DFT results

NbV2B6 in P6/mmm, spin-orbit: if heavy; phonons alone in r2SCAN, at 300 K; phonon-limited resistivity at 300 K 10.61 μΩ cm; mean free path of electrons at 300 K in r2SCAN, with any correction for spin-orbit coupling 7.9 nm
Sc2ZrN3 in P-3m1, spin-orbit: if heavy; phonons alone in r2SCAN, at 300 K; phonon-limited resistivity at 300 K 18.02 μΩ cm; mean free path of electrons at 300 K in r2SCAN, with any correction for spin-orbit coupling 9.7 nm